the magnesium titanium rhenium nitride Mg4Ti15ReN20 (P4/m, no. 83) (element: N) was studied in r2SCAN, initial state alone, where its mean initial-state estimate of the N 1s binding energy equals 396.69 eV and its range of the initial-state estimates of N 1s over the sites equals 1.51 eV.